- Ni3ZnAl2 [P4/mmm], (110) surface, 4.1 Å film: r2SCAN+rVV10 DOS near EF (about ±0.2 eV) 0.621 states/eV per atom
- WRuCu2Al6 [Amm2]: DFT (LDA) DOS near EF (about ±0.2 eV) 0.447 states/eV per atom